1. [Hf(C₂O₄)₂(OH)(H₂O)₂]⁻(aq), pentagonal bipyramidal, singlet, ligand bound by 4 carboxyl O; ligand, in any protonation state: oxalate: B3LYP-D4/C-PCM with no outer waters harmonic frequency of the highest-energy normal mode 3861 cm^-1